Simulation summary

Al diffusion along the Σ5(210)[001] STGB in fcc Rh; PBEsol (remark: the same calculation in r2SCAN missed its lab check); segregation energy, E$_{seg}$, with respect to the most stable bulk site in Rh (negative for attraction) -0.35 eV